First-principles data

At the PBE0-D3(BJ)//ωB97X-D3(BJ) level, dissociative ionization of gaseous MoCl2(CO)3 to MoCl2(CO)2⁺ + CO + 2e⁻ by electron impact (remark: not checked against measurements; a ground state's spin is unsure) shows a thermodynamic energy threshold E_thr at 0 K of 9.47 eV.
At the scalar-relativistic Hartree-Fock level, an isolated pair of neutral I and Cs atoms (lowest electronic state found, classical scattering by the repulsive part of the potential, by centre-of-mass energy) (remark: not checked against measurements) shows a momentum-transport cross section for collisions at 100 eV of 6.96 Å², a momentum-transport cross section for collisions at 300 eV of 4.15 Å², a momentum-transport cross section for collisions at 1000 eV of 2.23 Å² and a momentum-transport cross section for collisions at 3000 eV of 1.17 Å².
At the r2SCAN meta-GGA level, self-diffusion within the plane of the (11-21)[1-100] symmetric tilt grain boundary of Ru (hcp) (remark: this method missed its lab check) shows a Ru vacancy migration energy along [1-100] of 1.16 eV, a Ru vacancy migration energy along [11-2-6] of 1.26 eV, a Ru self-interstitial Em ∥ [1-100] of 0.43 eV and a Ru self-interstitial Em ∥ [11-2-6] of 0.43 eV.
At the HSE06 on r²SCAN geometries level, an O atom (bonded to 4 In; 3.53 Å from the defect) at interstitial H (charge +1; as a hydroxyl; nearest metals In at 2.5 Å, In at 2.6 Å, In at 2.8 Å, In at 2.9 Å and In at 2.9 Å) in amorphous 10:1:1 indium-gallium-zinc oxide (remark: such values missed their lab check; a learned potential made the glass; the structure isn't a minimum in HSE06; includes a lasting rearrangement of the glass; the sign means little, as η is near 1) shows a nuclear quadrupole coupling constant C_Q of ¹⁷O of -2.52 MHz.
According to ωB97M-V without VV10//ωB97X-D3(BJ), gaseous GaCpMe (name: (cyclopentadienyl)(methyl)gallium) (remark: not checked against measurements) has a mean static electronic polarisability of 15.7 Å3.
According to HSE06 hybrid DFT, polar orthorhombic (Pca21) ZrO2 with Al on 6.25% of the cation sites and W on 3.12% of the cation sites (stress-free, one quasi-random Zr29Al2WO64 cell, single domain, axis 1 the long one and 3 along the polarization as counted from fluorite) (remark: not checked against measurements) has a piezoelectric coefficient e33 of -2.08 C/m2, a piezoelectric coefficient e31 of -2.94 C/m2, a piezoelectric coefficient e32 of -2.19 C/m2, a piezoelectric coefficient e15 of -0.52 C/m2 and a piezoelectric coefficient e24 of 0.77 C/m2.
According to ωB97M-V//ωB97X-D3(BJ), the product complex (PC) for the silylation Ni(CH2CHCH2)2(g) + Si2H6(g) → Ni(CH2CHCH2)(SiH3)(g) + SiH3CH2CHCH2(g) (singlet spin state) (remark: not checked against measurements) has a relative enthalpy at 298 K (vs. separated reactants) of -61.1 kJ/mol.
According to PBEsol on r²SCAN geometries, the (111) CTB in cubic Si (#227) (ε⊥ = −3% (tension positive), energies as enthalpies at the resulting constant normal stress) (remark: not checked against measurements) has a fault energy per unit area of 17.8 mJ/m².
According to rev-vdW-DF2, the elementary step *SiH3F → *SiH3 + *F on the Si/Ti-terminated (131) facet of TiSi2 (C54 structure, a < b < c) has a d(F–Si) at the transition state for the bond being cleaved of 2.21 Å, a modulus of the imaginary harmonic frequency of the transition structure on a rigid slab of 162 cm⁻¹, a Bader charge on the adsorbate in the transition state (net) of -0.86 e and a zero-point vibrational energy correction to the forward reaction barrier of -0.04 eV.
At the r2SCAN meta-GGA level, N_O + H near the interface of amorphous Al2O3 on amorphous InGaZnO4 (2.5 Å from interface 1 on the amorphous InGaZnO4 side) (remark: one site in one model; includes a wider rearrangement of the stack; its depth differs with its charge; not checked against measurements) shows a binding energy (positive if bound) relative to interstitial H 4.7 Å into the amorphous InGaZnO4, Fermi level at mid-gap of amorphous InGaZnO4 of -0.10 eV.
At the HSE06 ΔSCF on r²SCAN+rVV10 geometries level, an O atom (in C6H15O3Si; bonded to C and Si; accepting an H bond from O; one of 2 alike) of the adsorbed product of the step O-H* + Si(OEt)4 → O-Si(OEt)3* + EtOH on amorphous InGaZnO4 bearing 6.9 OH groups per square nanometer (0.86 nm⁻² coverage) (remark: its lab check passed, but had no case like this; one small patch, and a learned potential made the glass; the surface is metastable, as it has a lower form; the product may have lower forms) shows an O 1s BE (vs. E_vac of the adsorbate-free surface, one-point calibration to experiment) of 537.14 eV and an EB(O 1s) − EB(substrate O 1s) of 2.61 eV.
According to harmonic transition-state theory on r²SCAN+rVV10//rev-vdW-DF2, the reaction Si2H6* → 2 SiH3* on Mo(110) precovered with 2.9 (CH3)3CN per nm² (1.75 nm² cell) (remark: the same calculation in rev-vdW-DF2 missed its lab check on clean surfaces' barriers; an adsorbed state may be short-lived; the path may rise further; only an estimate, as no saddle converged) has a log10 of the reverse rate coefficient in s⁻¹ per surface site at 300 °C, for unit coverages of the reacting species of -27.6.
At the LC-ωPBE-D3(BJ)/SMD//B3LYP-D4 level, the aqueous oxidation of the Si-Si bond of Si(SiH3)2(OH)-SiH3 (a cluster model of silicon) by H2O2 (2 further explicit waters, etchant at 1 mol/L, multistep oxidation) (remark: this method missed its lab check) shows a Gibbs free energy of association of the separated reactants into the reactant complex at 25 °C of 17.6 kJ/mol, a ΔG of the adduct intermediate with respect to the separate reactants at 25 °C of 98.7 kJ/mol, a TS2 free energy relative to the sum of the isolated reactants (Si-O forms as Si-Si and O-O break with H transfer, T = 25 °C) of 126.9 kJ/mol and a relative Gibbs energy of the post-reaction complex (25 °C, separated reactants as zero) of -496.0 kJ/mol.
At the PBEsol on r²SCAN geometries level, interstitial Li in amorphous Ru50Ta50 (relaxed from the largest voids, site-averaged) (remark: not checked against measurements; a learned potential made the glass) shows an insertion energy relative to bulk Li of 0.88 eV.
According to r²SCAN+rVV10, the reaction Si-N + HCl → Si-Cl + H-N of one molecule with one Si-N bond in vitreous Si3N4 (in the absence of the molecule, at one typical unreacted 1.68 Å bond, where the Si to be attacked has 4 N ligands and the leaving N binds 3 Si at 126° and 137° to that bond) (remark: a learned potential made the glass) has a net Bader charge of the silicon atom under attack of 3.11 e and a partial charge (Bader) on the leaving N of -2.33 e.
According to HSE06 ΔSCF on HSE06+D3(BJ) geometries, an O atom (bonded to 3 Al at 1.79 to 1.83 Å; 3.0 Å from the defect's centre; 2.3 Å into the amorphous Al2O3 from the interface) at an O dangling bond (backed by one Al) (charge +1; 0.2 Å into the amorphous Al2O3 from the interface) in a stack of amorphous Al2O3 on monolayer MoS2 (remark: atoms' shifts narrowly missed their lab check; one small model of the interface; atoms move off their sites) has an O 1s core-level shift (CLS) referenced to the same atom in the defect-free cell of -0.16 eV.
At the PW6B95-D3(BJ)//ωB97X-D3(BJ) level, the reactant complex of the gas-phase abstraction RhCl(PF3)2 + CH3 → Rh(PF3)2 + CH3Cl (doublet) (remark: not checked against measurements) shows a relative enthalpy at 298 K (vs. separated reactants) of -108.4 kJ/mol.
According to scalar-relativistic Hartree-Fock, a neutral Be atom interacting with a neutral N atom in vacuum (lowest state found, E(AB) − E(A) − E(B)) (remark: not checked against measurements) has a V(r = 0.25 Å) of 473.3 eV, a V(r = 0.3 Å) of 314.5 eV, a V(r = 0.35 Å) of 217.5 eV, a V(r = 0.4 Å) of 156.3 eV, a V(r = 0.45 Å) of 116.3 eV and a V(r = 0.5 Å) of 89.33 eV.
At the CCSD(T)//PBE0-D3(BJ) level, the gas-phase reaction In(allyl)3 → In(allyl)2 + allyl (remark: not checked against measurements; the program warned about an electronic state) shows a ΔH_diss(298 K) of the bond of 190.1 kJ/mol.
According to B3LYP-D4/C-PCM, aqueous-phase HF2⁻ attack cleaving the Sn–N linkage of the Sn(OH)3-NHSn(OH)3 cluster representing an oxidized tin nitride surface (3 additional explicit H₂O, etchant at 1 mol L⁻¹, path starting with binding of the new group at the metal center) (remark: this method missed its lab check; the metal has fewer neighbors than in many solids, so may react far more easily than its film; the metal may hold too few waters; ωB97M-V's barriers on metals are below measured ones; forms with a further bridge, which can be much lower, were left out) has a free energy rise between the two structures that determine the ωB97M-V barrier (25 °C) of 52.6 kJ/mol.
According to r²SCAN+rVV10, the band of the bend of GeH bonded to three Ge (6 modes per cell) at the reacting site before the step O-H* + HfCl4 → O-HfCl3* + HCl on germanium (100)-(2×1) surface with one OH group and one hydrogen atom per dimer and the groups lined up on one side of the row (simulation cell of 1.3 nm²) has a lowest harmonic frequency in the band of 529 cm⁻¹ and a highest harmonic frequency in the band of 557 cm⁻¹.
At the a mean-field microkinetic model on rev-vdW-DF2 (worse than guessing on published processes) level, thermal ALD of CoSi on Co/Si-terminated CoSi(100) using sequential pulses of CpCo(CO)2, Si2Cl6 and H2 (doses: 10 Pa for 2 s then 100 Pa for 10 s then 100 Pa for 10 s, with 5 s purges) (remark: this model missed its lab check; growth from the precursor alone may be false; the model has no sink for the precursor's carbon, so any that stays limits growth; some by-products' volatility is assumed; no growth of CoSi, with solid SiC favoured; that may be false, as this functional puts deposition too far uphill; not yet steady) shows a net Co deposition per ALD cycle at 200 °C of 0.00 atoms/nm² and a net Si deposition per ALD cycle at 200 °C of 0.00 atoms/nm².
According to PBE0-D3(BJ)//ωB97X-D3(BJ), dissociative electron attachment to gas-phase ZnF(OH) yielding Zn(OH)⁻ + F (remark: not checked against measurements) has a thermodynamic energy threshold E_thr at 0 K of 3.62 eV.
At the r2SCAN meta-GGA level, an O atom (bonded to 1 In and 2 Ga; 2.95 Å from the defect) at an O vacancy holding one H (charge -1; as H on metal; the missing O was bonded to 3 In and 1 Ga; nearest metals Ga at 2.3 Å, In at 2.3 Å, In at 2.4 Å, In at 2.5 Å and Zn at 3.1 Å) in amorphous 1:2:1 indium-gallium-zinc oxide (remark: such values missed their lab check; a learned potential made the glass; it may ionize in a larger cell; metals trap two of the electrons, and in HSE06 such forms are almost never as stable as charge +1; includes a lasting rearrangement of the glass) shows a nuclear quadrupole coupling constant C_Q of ¹⁷O of 5.07 MHz and a quadrupolar asymmetry parameter ηQ of 0.42.
At the transition-state theory on optB88-vdW//r²SCAN+rVV10 (no better than guessing on published processes) level, the initial uptake of HfCl4 after the inhibitor 2,2,6,6-tetramethyl-3,5-heptanedione (enol) (100 Pa; a full layer wherever it stays) on bare W(110) versus amorphous SiO2 with 4.1 OH per nm² (precursor at 10 Pa) (remark: r2SCAN+rVV10 missed its lab check on sticking probabilities; first steps on ideal surfaces, not a film's selectivity; one patch of a glass that a learned potential made; the slab has a lower form; this approach missed its lab check on selectivity; uptake on SiO2 is rough; uptake on W(110) is rough) shows a decadic logarithm of the uptake rate ratio r(W(110))/r(SiO2) at 150 °C of -8.0.
According to PBEsol ΔSCF on r²SCAN+rVV10 geometries, an O atom (bonded to Mo) of intact adsorbed MoOCl4 on surface of dried amorphous SiO2, with exposed Si atoms under strain and 1.4 free OH per square nanometre (0.69 nm⁻² coverage) (remark: its lab check passed, but had no case like this; one small patch, and a learned potential made the glass; the surface is metastable, as it has a lower form; at best metastable, as a reacted form is lower; less sure, as electrons probably drifted into a level that the hole pulls down) has an O 1s BE (vs. E_vac of the adsorbate-free surface, one-point calibration to experiment) of 538.47 eV and an EB(O 1s) − EB(substrate O 1s) of 0.29 eV.
At the scalar-relativistic r²SCAN level, an isolated pair of neutral Ti and Pt atoms (lowest electronic state found, positive if the Pt end is positive) shows a dipole at 1.3 Å internuclear separation of 0.47 D, a dipole at 1.4 Å internuclear separation of 0.08 D, a dipole at 1.5 Å internuclear separation of -0.23 D, a dipole at 1.6 Å internuclear separation of -0.51 D, a dipole at 1.8 Å internuclear separation of -1.16 D and a dipole at 2 Å internuclear separation of -2.12 D.
At the LAK on r²SCAN geometries level, a Zn atom (neighbours O at 1.89, 1.92, 2.13 and 2.14 Å; H at 1.93 Å; nearest metal Ga at 2.88 Å; 1.93 Å from the defect) at interstitial H (charge 0; as H on metal; nearest metals Zn at 1.8 Å, Zn at 1.9 Å, Zn at 2.8 Å, Zn at 3.1 Å and Ga at 3.3 Å) in a-Ga-Zn-O (cation ratio Ga:Zn = 2:1) (remark: a learned potential made the glass; the isotropic part lacks core polarization; this form is never the stable one in HSE06) shows a ⁶⁷Zn Fermi contact coupling constant of -40.8 MHz, a principal value of A(⁶⁷Zn) with the smallest magnitude of -34.3 MHz, an intermediate-magnitude principal value of the ⁶⁷Zn hyperfine tensor of -39.0 MHz and a principal value of A(⁶⁷Zn) with the largest magnitude of -49.2 MHz.
At the r2SCAN meta-GGA level, a Ga atom (bonded to 5 O; 3.69 Å from the defect) at interstitial H (charge +1; as a hydroxyl; nearest metals Ga at 2.3 Å, Ga at 2.3 Å, Ga at 2.8 Å, Ga at 2.8 Å and Ga at 3.2 Å) in amorphous-phase Ga2O3 (remark: such values missed their lab check; a learned potential made the glass) shows a ⁷¹Ga quadrupolar coupling constant C_Q of 16.9 MHz and a quadrupolar asymmetry parameter ηQ of 0.07.
According to r²SCAN on r²SCAN+rVV10 geometries, a surface Ti atom (bonded to 5 N, and to N of the adsorbate; 0.1 Å below the adsorbate-free surface's top heavy atom) beside intact adsorbed Zr(NMe2)4 on bare TiN(100) (coverage 0.86 per nm²) has a ground-state partial charge on Ti from Bader analysis of 1.77 e and a Bader charge of Ti with the core hole (hole charge included) of 1.40 e.
At the r2SCAN meta-GGA level, F_O in the TaN(001)/a-Al2O3/TaN(001) stack with 4.8 excess O per nm² (distance to the outermost electrode plane 2.1 Å, interface 1, neighbours: 2 Al, 1 Ta, sheet density 8.0×10¹³ cm⁻²) (remark: one site in one model) shows a Bader electrons gained by the electrode from the defect of 0.42, a minimum bond length at the F atom (F–Al bond) of 1.91 Å and a qB(F), the net Bader charge of -0.89 e.
According to DFT (PBEsol), the band of the O-C stretch of C bonded to Mo and O (the higher in wavenumber of 2 such; one mode per cell) at the reacting site after the step Mo(CO)6 → Mo(CO)5* + CO on OH-covered monoclinic HfO2(-111) (2.3 terminal OH nm⁻², 2.3 bridging OH nm⁻²) (simulation cell of 1.3 nm²) (remark: not checked against measurements; the product may have lower forms) has an integrated IR absorption intensity per cell, polarised along the surface normal of 500 km/mol.